## O6ReW, 2D sheet
GGA-PBE results
remark: doubtful
work function φ: 5.7 eV

## SSeTi, 2D sheet, -2.4% in-plane uniaxial strain perpendicular to the shortest lattice vector
GGA-PBEsol results
work function φ: 5.5 eV

## HfSe4Sn, 2D sheet, biaxial strain ε_∥ = -1%
HSEsol results
work function φ: 6.2 eV

## MoTaTe6Zr, 2D sheet
r²SCAN results
remark: doubtful
work function φ: 4.7 eV